Formula  Space group  Functional  Remark  Result
BaBi2B2O7  R32  PBEsol  -  average ε∞ 4.463; isotropically averaged refractive index n(λ → ∞) 2.113; birefringence n∥ − n⊥ relative to the optic axis -0.300
Cs4BeAs2  R-3m, #166  LDA  -  average ε∞ 5.543; isotropically averaged refractive index n(λ → ∞) 2.354
Na2NiSe2  Cmc21, #36  PBEsol  doubtful  average ε∞ 9.663; isotropically averaged refractive index n(λ → ∞) 3.108
ordered K0.5Rb0.5AgO2  Amm2, #38  PBEsol  -  average ε∞ 3.967; isotropically averaged refractive index n(λ → ∞) 1.992
ordered Sn0.5Ge0.25Si0.25O2  P2/m, #10  PBEsol  -  average ε∞ 4.398; isotropically averaged refractive index n(λ → ∞) 2.097
ordered InGa0.5Al0.5O3  R-3, #148  PBEsol  -  average ε∞ 4.589; isotropically averaged refractive index n(λ → ∞) 2.142
Sr2PdTeO6  C2/m, #12  AK13  -  average ε∞ 4.244; isotropically averaged refractive index n(λ → ∞) 2.060
AgBC4PN3  R3m, #160  PBEsol  -  average ε∞ 2.922; isotropically averaged refractive index n(λ → ∞) 1.709; birefringence n∥ − n⊥ relative to the optic axis 0.236
AgCd2AlS4  I-42m, #121  PBEsol  doubtful  average ε∞ 6.197; isotropically averaged refractive index n(λ → ∞) 2.489
SrCa2Te3  P-3m1, #164  GAM  -  average ε∞ 6.290; isotropically averaged refractive index n(λ → ∞) 2.508; birefringence n∥ − n⊥ relative to the optic axis 0.003
NaAgZnSnS4  I-4, #82  PBEsol  doubtful  average ε∞ 6.393; isotropically averaged refractive index n(λ → ∞) 2.528
ordered K0.25Na1.75O  P3m1, #156  PBEsol  doubtful  average ε∞ 4.160; isotropically averaged refractive index n(λ → ∞) 2.040
ZrPbO4  I41md, #109  PBEsol  doubtful  average ε∞ 6.212; isotropically averaged refractive index n(λ → ∞) 2.492
Be2Ge2PAs3  C2  r²SCAN+D3(BJ)-ATM  -  average ε∞ 10.77; isotropically averaged refractive index n(λ → ∞) 3.281
Ag3ScAl2O6  C2/m, #12  PBEsol  -  average ε∞ 6.111; absorption edge at α = 10 μm⁻¹ 2.764 eV; spectral reflectance at 589 nm 22.48 %; RI at 589 nm 2.803; optical extinction coefficient at a wavelength of 589 nm 0.003; RI at 193 nm 1.380
BaSr8As6  R-3, #148  PBEsol  doubtful  average ε∞ 8.968; isotropically averaged refractive index n(λ → ∞) 2.995